First-principles data

* orthorhombic ScZnGaAl (space group Pmmm, #47), Ta substitutional on Sc, 1/8 substitution: PBEsol density of states within about 0.4 eV of the Fermi energy 0.305 states/eV per atom
* CaYNi2As2 (space group P-3m1): HSE06 density of states within about 0.4 eV of the Fermi energy 0.265 states/eV per atom
* Hf4SnAsN2 (space group P-6m2), Zr substituting for Hf (site 2 of 2), 1 in 16: PBEsol (remark: doubtful) density of states within about 0.4 eV of the Fermi energy 0.375 states/eV per atom
* Fe2Pt2PdNi3 (space group P4mm), neutral Fe vacancy (next to 4 Ni, 4 Pd and 4 Pt), 32-atom cell: r2SCAN density of states within about 0.4 eV of the Fermi energy 0.636 states/eV per atom, spin polarization near the Fermi level -48.11 %, M<sub>tot</sub> per cell 35.9 μ_B, maximum spin magnetic moment on a single atom 3.368 μ_B
* tetragonal YB<sub>4</sub> (space group P4/mbm, #127): SCAN density of states within about 0.4 eV of the Fermi energy 0.110 states/eV per atom
* tetragonal YNb<sub>2</sub>Pd<sub>9</sub> (space group I4/mmm, #139), Co substitutional on Pd (site 1 of 4), 1/18 substitution: optPBE-vdW density of states within about 0.4 eV of the Fermi energy 0.580 states/eV per atom, spin polarization near the Fermi level -19.56 %, M<sub>tot</sub> per cell 1.329 μ_B, maximum spin magnetic moment on a single atom 1.383 μ_B
* orthorhombic Ba<sub>2</sub>YPd<sub>3</sub>Sb<sub>4</sub> (space group C222, #21), Sn substitutional on Sb (site 2 of 3), 1/12 substitution: HSE06 density of states within about 0.4 eV of the Fermi energy 0.319 states/eV per atom
* TiAl3-type Pd<sub>3</sub>In (space group I4/mmm, #139), Sb substitutional on Pd (site 2 of 2), 16.7% Sb-doped: MS0 density of states within about 0.4 eV of the Fermi energy 0.383 states/eV per atom
* YGaAl2 (space group P4/mmm): PBEsol density of states within about 0.4 eV of the Fermi energy 0.334 states/eV per atom
* monoclinic TaAu<sub>4</sub> (space group C2/m, #12), In substitutional on Au (site 2 of 2), 1/24 substitution: PBEsol density of states within about 0.4 eV of the Fermi energy 0.639 states/eV per atom
* trigonal Ta<sub>2</sub>Mo<sub>2</sub>S<sub>5</sub>Se<sub>3</sub> (space group P3m1, #156), neutral S antisite on the Se site (site 2 of 3), 48 atoms per supercell: MVS (remark: doubtful: the cells may differ in a second way, such as a distortion that only some of them made, so their differences needn't come from the stated change) density of states within about 0.4 eV of the Fermi energy 0.322 states/eV per atom
* ScIr6Si4 (space group P-6m2), As substituting for Si (6-fold site), 1 in 12: TM density of states within about 0.4 eV of the Fermi energy 0.348 states/eV per atom
* tetragonal Ti<sub>2</sub>SiSb<sub>3</sub> (space group P-4m2, #115): r2SCAN density of states within about 0.4 eV of the Fermi energy 0.376 states/eV per atom
* rhombohedral Sc<sub>4</sub>CoZnGa<sub>2</sub> (space group R-3m, #166), neutral Zn antisite on the Co site, 32 atoms per supercell: r2SCAN density of states within about 0.4 eV of the Fermi energy 0.472 states/eV per atom, spin polarization near the Fermi level 3.82 %, M<sub>tot</sub> per cell 1.328 μ_B, maximum spin magnetic moment on a single atom 1.669 μ_B
* orthorhombic Sc<sub>3</sub>Te<sub>4</sub> (space group Cmmm, #65), neutral Te antisite on the Sc site (site 2 of 2), 28 atoms per supercell: HISS density of states within about 0.4 eV of the Fermi energy 0.182 states/eV per atom
* monoclinic NiAgS<sub>4</sub> (space group P2/c, #13), neutral Ni antisite on the Ag site, 24 atoms per supercell: r2SCAN density of states within about 0.4 eV of the Fermi energy 0.466 states/eV per atom
* trigonal Hf<sub>6</sub>PdAs<sub>2</sub> (space group P31m, #157), Ta substitutional on Hf (4-fold site), 1/18 substitution: r2SCAN density of states within about 0.4 eV of the Fermi energy 0.554 states/eV per atom
* monoclinic Hf<sub>3</sub>Pt<sub>4</sub>Si<sub>4</sub> (space group C2/m, #12), As substitutional on Si (next to 3 Hf and 6 Pt), 1/12 substitution: r2SCAN density of states within about 0.4 eV of the Fermi energy 0.300 states/eV per atom
* TaAu2Cu (space group P4/mmm), neutral Ta-on-Cu antisite, 32-atom cell: r2SCAN density of states within about 0.4 eV of the Fermi energy 0.566 states/eV per atom
* tetragonal MoSi<sub>7</sub>C<sub>8</sub> (space group I-4m2, #119): HSE06 density of states within about 0.4 eV of the Fermi energy 0.017 states/eV per atom, maximum spin magnetic moment on a single atom 1.165 μ_B
* orthorhombic SrPd<sub>2</sub>Ga<sub>5</sub> (space group Immm, #71): r2SCAN density of states within about 0.4 eV of the Fermi energy 0.296 states/eV per atom
* L12-ordered CoPt<sub>3</sub>, Na substitutional on Pt, 1/24 substitution: HSE06 density of states within about 0.4 eV of the Fermi energy 0.505 states/eV per atom, spin polarization near the Fermi level -8.27 %, M<sub>tot</sub> per cell 23.37 μ_B, maximum spin magnetic moment on a single atom 2.471 μ_B
* trigonal PbSi<sub>5</sub>Ge<sub>6</sub> (space group P3m1, #156), Bi substitutional on Ge (site 2 of 6), 1/18 substitution: SG4 density of states within about 0.4 eV of the Fermi energy 0.269 states/eV per atom
* monoclinic Sc<sub>6</sub>Se<sub>5</sub>S (space group C2/m, #12), neutral S self-interstitial, 36 atoms per supercell: r2SCAN density of states within about 0.4 eV of the Fermi energy 0.410 states/eV per atom
* ReMo₂NbS₈ (space group Pmm2, no. 25): EV93 density of states within about 0.4 eV of the Fermi energy 0.408 states/eV per atom
* tetragonal PtZn<sub>3</sub> (space group I4/mmm, #139), Ag substitutional on Pt, 1/9 substitution: r²SCAN+SOC density of states within about 0.4 eV of the Fermi energy 0.206 states/eV per atom
* orthorhombic Sr<sub>3</sub>Mg<sub>4</sub>Au<sub>4</sub> (space group Immm, #71), neutral Sr-site vacancy (14-fold site), 33 atoms per supercell: r2SCAN density of states within about 0.4 eV of the Fermi energy 0.431 states/eV per atom
* trigonal BaLa<sub>2</sub>Se<sub>3</sub> (space group P-3m1, #164), neutral La antisite on the Ba site, 24 atoms per supercell: WC density of states within about 0.4 eV of the Fermi energy 0.540 states/eV per atom
* hexagonal Pd<sub>6</sub>AlSn<sub>2</sub> (space group P-62m, #189), Zn substitutional on Sn, 25% Zn-doped: PBEsol density of states within about 0.4 eV of the Fermi energy 0.417 states/eV per atom
* tetragonal GdCo<sub>2</sub>Si<sub>2</sub> (space group I4/mmm, #139), neutral interstitial N, 40 atoms per supercell: PBEsol density of states within about 0.4 eV of the Fermi energy 0.611 states/eV per atom, spin polarization near the Fermi level 1.46 %, M<sub>tot</sub> per cell 0.846 μ_B, maximum spin magnetic moment on a single atom 7.031 μ_B
* Sr2PdZn3Ga4 (space group C222): OFR2 density of states within about 0.4 eV of the Fermi energy 0.411 states/eV per atom
* orthorhombic TiNbGaAl (space group Pmmm, #47), Pb substitutional on Ga, 1/8 substitution: r2SCAN density of states within about 0.4 eV of the Fermi energy 0.518 states/eV per atom